First-principles data

Task: estimate the r2SCAN meta-GGA result for V_In close to the interface of HfO₂ and In-terminated InAs(001) (in the InAs slab, 1.0 Å away from its lower cation-terminated (001) boundary with HfO₂ (interface no. 2), bonded neighbours 2 As and 2 O) (remark: one site in one model; one charge is only metastable; the defect moves or rebonds away from this site; includes a wider rearrangement of the stack; the same calculation in HSE06 missed its lab check).
Answer: trap energy ET − EV for the -1/-2 transition, with respect to the InAs valence band 1.46 eV and trap energy ET − EV for the -1/-3 transition, with respect to the InAs valence band 0.90 eV